Task: estimate the r2SCAN+rVV10 result for EtOH adsorbed on Si0.5Ge0.5(100)-(2×1), with one H on each dimer atom (non-dissociative adsorption, θ = 0.82 nm⁻²) (remark: one random arrangement of the alloy).
Answer: net Bader charge on the adsorbate -0.02 e and vacuum level shift on adsorption -0.36 eV

Task: estimate the r2SCAN+rVV10 result for AlMe2Cl adsorbed on bare Ge(100), with buckled dimers (p(2×2)) (coverage 0.78 per nm², reacted: split into AlCH3Cl (on Ge) and CH3 (on Ge), 1 Al-C bond opened) (remark: this method missed its lab check; counts from the monomer, though the vapour can be largely dimers; other products may be lower).
Answer: reactive adsorption energy from the gas (negative if exothermic) -1.96 eV